Calculated properties

- BaSrHfSnO6 (F-43m): r²SCAN mean electronic permittivity 4.05
- Sr3TiO5 (I4/mcm): r²SCAN mean electronic permittivity 3.68
- Bi<sub>4</sub>Te<sub>3</sub>Se<sub>3</sub> (#160): r²SCAN+rVV10 and r²SCAN mean electronic permittivity 19.27
- La3Ga5O12 (Ia-3d): r²SCAN mean electronic permittivity 3.99
- tungsten trioxide (#113): r²SCAN mean electronic permittivity 5.16; vs measured: WO3 (P21/c): electronic permittivity 5 (300 K)
- CuAu-type copper indium sulfide: r²SCAN mean electronic permittivity 9.06; vs measured: CuInS2 (chalcopyrite, I-42d): electronic permittivity 6.3 (from refractive index squared)
- AgIn<sub>3</sub>P<sub>2</sub>Te<sub>2</sub> (#115): r²SCAN+rVV10 and r²SCAN mean electronic permittivity 10.35
- silver phosphate (#31): r²SCAN mean electronic permittivity 4.03